r²SCAN+rVV10 predicts that La8SnBi5 in I-4 has a shear modulus of 27.6 GPa, a Young's modulus of 70.5 GPa, a Poisson ratio of 0.28, a density of 7.91 g/cm³, a hydrostatic bulk modulus of 53.2 GPa and a universal anisotropy index of 0.33. DFT-r2SCAN gives YSc8 in I4/mmm a permittivity at 633 nm (ε1) of -2.2 and a permittivity at 633 nm (ε2) of 11. DFT-r2SCAN gives LaHfIr2Al in I-4m2, No. 119 an interband ε2 (0.5 eV) of 46, an interband ε2 (0.75 eV) of 54, an interband ε2 (1 eV) of 34, an interband ε2 (1.25 eV) of 21, an interband ε2 (1.5 eV) of 18 and an interband ε2 (2 eV) of 13. DFT-r2SCAN predicts that Mg2ScO2(BO3) in Pbam, No. 55 has a bulk modulus of 158 GPa. r²SCAN+rVV10 gives BaPd2Bi in Pmmn a mean interband ε2 from 800 to 2500 nm of 13. r²SCAN+rVV10 gives the 121Sb Mössbauer spectrum of La6SbAs3Te2 in C2/m, No. 12 an isomer shift against InSb (Sb) of 1.09 mm/s, a quadrupole coupling (Sb) of -0.69 mm/s, a field gradient Vzz (Sb) of 1.57 ×10²¹ V/m² and a field gradient's asymmetry (Sb) of 0.05. DFT-r2SCAN predicts that Y2W2C3 in C2/m, No. 12 has an electrons per atom (filled shells, Y 4d) of 2.0, an electrons per atom (filled shells, W 5d) of 4.7, a band centre from the Fermi level (filled shells, W 5d) of -3.33 eV, an electrons per atom (filled shells, C 2p) of 3.2 and a band centre from the Fermi level (filled shells, C 2p) of -3.73 eV. DFT-r2SCAN predicts that Ba2PdSn6 in P-3m1, No. 164 has a mean Bader basin volume (Ba) of 28.1 Å³, a mean Bader basin volume (Pd) of 22.8 Å³ and a mean Bader basin volume (Sn) of 30.6 Å³.